r2SCAN run on intermetallic Ta5VMn4 (P4/mmm, no. 123) finished: log moment slope with log volume = 12.3, hydrostatic bulk modulus = 232 GPa
r2SCAN run on ordered Sr0.5Ca0.5CuZn (P-3m1, no. 164) finished: interband ε2 (0.5 eV) = 62, interband ε2 (0.75 eV) = 22, interband ε2 (1 eV) = 11, interband ε2 (1.25 eV) = 17, interband ε2 (1.5 eV) = 21, interband ε2 (2 eV) = 7.6